Computed values

At the r²SCAN+rVV10//rev-vdW-DF2 level, RuCl₄ on Al-precovered Ru(0001) (13.8 Al/nm²) (periodic surface cell of 1.02 square nanometres) (remark: the same calculation in rev-vdW-DF2 missed its lab check on clean surfaces; it may split as it lands; may be bound too weakly, as this method favours another spin) shows a ΔE_ads relative to the clean surface (positive = weaker adsorption) of 0.50 eV.